Task: estimate the optB88-vdW//rev-vdW-DF2 result for the reaction Rh(MeCp)(chd)* → Rh(chd)* + (MeCp)* on Rh(111) precovered with 7.6 O per nm² (1.57 nm² cell, chd: 1,3-cyclohexadiene) (remark: the same calculation in rev-vdW-DF2 missed its lab check on clean surfaces' barriers; includes a transfer of charge that depends on the cell, and is probably overstated; the layer has a lower arrangement that the search missed; the search may have missed a lower arrangement of the layer).
Answer: reaction barrier measured from the adsorbed reactant 0.97 eV

Q: What does HSE06 give for the Co_Al defect in rhombohedral lanthanum aluminium oxide in R-3c, No. 167?
A: The shortest Co–O bond length, q = -1 is 2.02 Å, the displacement of Co from the lattice site in charge state -1 is 0.00 Å, the shortest Co–O bond length, q = -2 is 2.07 Å and the displacement of Co from the lattice site in charge state -2 is 0.00 Å.